an isolated Ni adatom on Al(111) under 1.5% biaxial compressive strain was studied in GGA-PBEsol (remark: the same calculation in r2SCAN+rVV10 missed its lab check on metal adatoms), where its E<sub>ads</sub> (vs. isolated atom, negative = bound) equals -4.629 eV.
the gas-phase oxidative addition Rh(C2H4)Cp + SiHCl3 → RhH(SiCl3)(C2H4)Cp was studied in ωB97M-V//ωB97X-D3(BJ) (remark: this method missed its lab check on transition metals' reaction enthalpies), where its molar reaction enthalpy Δ<sub>r</sub>H at T = 298 K equals -206.9 kJ/mol, its Gibbs free energy of the products relative to the reactants at 100 °C and 1 bar equals -139.1 kJ/mol, its Gibbs free energy of the products relative to the reactants at 200 °C and 1 bar equals -120.2 kJ/mol, its Gibbs free energy of the products relative to the reactants at 300 °C and 1 bar equals -101.4 kJ/mol and its Gibbs free energy of the products relative to the reactants at 400 °C and 1 bar equals -82.7 kJ/mol.
Within HSE06 ΔSCF on r²SCAN geometries, a substitutional Be impurity at the B site neighboring a substitutional C impurity at the B site in c-boron nitride (charge 0, atom: Be with 4 N at 1.64 to 1.68 Å, part of the defect) (remark: such values missed their lab check, which had only other elements) is found to have a Be 1s core-level binding energy shift relative to substitutional Be on the B site in charge state -1 of 0.81 eV.
The reaction Cl(g) + H* → HCl(g) (abstraction by a radical) at a surface Ge atom on hydrogen-terminated Ge(110) surface (1.36 nm² surface cell) was studied in RPBE//r²SCAN+rVV10 (remark: r2SCAN+rVV10 missed its lab check on barriers; no saddle was found), where its energetic span of the reaction path, desorption included (largest rise from any state to a later one) equals 0.01 eV.
Within r²SCAN+rVV10//rev-vdW-DF2, the reaction cyclo[C(CO)CHCHCHCH]* + O* → cyclo[C(CO)CCHCHCH]* + OH* on Pt(111) (remark: not checked against measurements) is found to have a surface reaction energy ΔE, each adsorbate in its own cell of 0.73 eV.
An O atom (bonded to 2 W at 2.08 to 2.23 Å, 1 Hf at 2.17 Å and 1 La at 2.79 Å; bonded to the added La; 1.7 Å into the monoclinic HfO2(010) from the electrode's outer plane) at La on Hf's site (2.7 Å into the monoclinic HfO2(010) from the electrode's outer plane) in a stack of (010)-oriented monoclinic HfO<sub>2</sub> between (110)-oriented tungsten electrodes with an additional 5.6 oxygen atoms per square nanometre was studied in PBEsol ΔSCF on r²SCAN geometries (remark: atoms' shifts narrowly missed their lab check; one small model of the interface; includes a wider rearrangement of the stack; atoms move off their sites), where its change in the same atom's O 1s binding energy on introducing the defect equals -0.60 eV, its initial-state O 1s binding energy shift relative to the same atom in the defect-free structure equals -0.63 eV and its screening part of the defect-induced O 1s core-level shift (same atom, with vs. without the defect) equals 0.03 eV.
the wet-chemical oxidation of the Ge-Ge bond in a Ge(GeH<sub>3</sub>)<sub>2</sub>(OH)-GeH<sub>3</sub> cluster representing germanium by aqueous ClO⁻ (one-step oxidation, [etchant] = 1 M, 3 extra explicit H2O) was studied in ωB97M-V/SMD//B3LYP-D4 (remark: this method missed its lab check; only the oxidant's O transfer was searched, and its Cl transfer may be much faster; ωB97M-V's barriers for Ge and SiGe are far above those from measured etch rates), where its gas-phase electronic energy component of the Gibbs free energy of activation at 25 °C equals -57.2 kJ/mol, its continuum solvation contribution to the Gibbs energy of activation at 25 °C equals 76.8 kJ/mol, its ΔZPE‡ at 25 °C equals 9.0 kJ/mol, its thermal contribution to the activation enthalpy (excluding zero-point energy) at 25 °C equals -2.1 kJ/mol and its entropy term (-TΔS) of the free energy barrier at 25 °C equals 63.5 kJ/mol.
a single Ag adatom at a close-packed step of Rh(100) was studied in GGA-PBEsol, where its d(Rh)_min at the bottom of the step equals 2.73 Å, its q<sub>Bader</sub> at the step foot equals 0.08 e and its absolute Hirshfeld spin magnetic moment at the base of the step equals 0.00 μB.
the aqueous cleavage of the Si-N bond of Si(NH2)3-N(CH3)SiH3 (a cluster model of SiCN) by water (3 further explicit waters, in pure water, associative path) was studied in PBE0-D3(BJ)/SMD//B3LYP-D4 (remark: this method missed its lab check), where its Gibbs energy change ΔG for forming the prereaction complex from the separated reactants at 25 °C equals -1.2 kJ/mol, its Gibbs free energy of the second transition state (H transfer) relative to the separated reactants at 25 °C equals 11.5 kJ/mol, its relative free energy at 25 °C of the adduct formed as the second intermediate, with the sum of the isolated reactants set to zero equals -5.4 kJ/mol and its relative Gibbs energy of the third transition state (Si-O bond formation, 25 °C, separated reactants = 0) equals 56.9 kJ/mol.
A substitutional Al impurity at the Zr site neighboring a substitutional Cl impurity at the O site in monoclinic zirconium(IV) oxide (space group P2<sub>1</sub>/c) (charge -1, spin 1/2, on the O site with 3 Zr at a mean 2.09 Å, about C1 symmetry, nucleus: Zr with 6 O at 2.11 to 2.29 Å and 1 Cl at 2.52 Å, with the most spin) was studied in PBEsol on HSE06 geometries (remark: hardly checked against measurements for such a metal; the orbital term is left out, and may be large; the isotropic part lacks core polarization), where its ⁹¹Zr dipolar hyperfine term T (A∥ = a<sub>iso</sub> + 2T) equals -9.06 MHz.
B at a vacancy trap on the C sublattice of hafnium(IV) carbide (HfC) (space group Fm-3m) was studied in r²SCAN+rVV10 on rescaled r²SCAN geometries (remark: not checked against measurements), where its log₁₀ c<sub>v</sub> for 50% B trapping at 100 °C (c<sub>v</sub> in vacancies per host atom) equals -40.5, its log₁₀ c<sub>v</sub> for 50% B trapping at 400 °C (c<sub>v</sub> in vacancies per host atom) equals -22.2 and its log₁₀ c<sub>v</sub> for 50% B trapping at 800 °C (c<sub>v</sub> in vacancies per host atom) equals -13.8.
Within LC-ωPBE, threefold-coordinated Si atom bonded to two Si and one O, close to the HfO<sub>2</sub>/Si(001) interface (0.6 Å into the Si from interface 2, the lower (001) face of Si against HfO2, total charge 0, reaction: among the atoms of Si• + HF, a step that breaks Hf-F and O-Hf and forms Si-F) (remark: one path at one site in one model; a more direct path may be much lower; not checked against measurements) is found to have an energy of the transition state with respect to the neutral dangling bond plus free HF of 0.07 eV.
an interfacial N dangling bond backed by three Ga, with H added, in Si<sub>3</sub>N<sub>4</sub> on the polar faces of GaN (1.0 Å from the Si<sub>3</sub>N<sub>4</sub>/N-face GaN(000-1) interface (interface 2), on the GaN side) was studied in HSE06 (remark: one site in one model), where its net spin polarization N↑ − N↓ in charge state 0 equals 0.00 μB.
the aqueous complexation of [Sc(C<sub>3</sub>H<sub>2</sub>O<sub>4</sub>)(H<sub>2</sub>O)<sub>4</sub>]⁺ by C<sub>3</sub>H<sub>2</sub>O<sub>4</sub>²⁻ yielding [Sc(C<sub>3</sub>H<sub>2</sub>O<sub>4</sub>)<sub>2</sub>(H<sub>2</sub>O)<sub>2</sub>]⁻ + 2 H<sub>2</sub>O (ligand, in any protonation state: malonate) was studied in r²SCAN-D4/SMD//B3LYP-D4 with 12 explicit outer waters (remark: the same calculation in ωB97M-V/SMD missed its lab check; the method's mean absolute error on like measurements is 2.9 log units), where its base-10 logarithm of the binding constant K at 25 °C equals 4.4.
Within B3LYP-D4/C-PCM with 12 explicit outer waters, [Pt(C<sub>3</sub>H<sub>4</sub>N<sub>2</sub>)<sub>2</sub>(H<sub>2</sub>O)<sub>2</sub>]²⁺(aq) (square planar, singlet, ligand bound by 2 ring N, protonated at ring N ×2; ligand, in any protonation state: pyrazole) is found to have a ⟨r(Pt–N_ring)⟩ of 1.998 Å, an average Pt–O distance to the coordinated water molecules of 2.050 Å, a number of hydrogen bonds accepted from the solute by outer-shell water molecules of 6 and a total number of HBs accepted from the outer solvating waters of 0.00.
Within ωB97M-V/SMD//B3LYP-D4, Si–O bond cleavage in SiF<sub>3</sub>-OSiH<sub>3</sub> (a cluster model of SiO<sub>2</sub>) by OH⁻ in aqueous solution (1 M etchant, 6 more waters treated explicitly, associative channel) (remark: this method missed its lab check; no saddle was found, so a constrained structure stands in for it) is found to have an electronic energy of the first transition structure (Si–O formation accompanied by H transfer) measured from the reactants at infinite separation of -22.7 kJ/mol.